Simulation summary

According to PBEsol, a neutral native mercury interstitial (Hg(i)) in F6 Hg1 Li1 Rb1 (space group P312) (27-atom cell) has a density of states within about 0.4 eV of the Fermi energy of 0.437 states/eV per atom.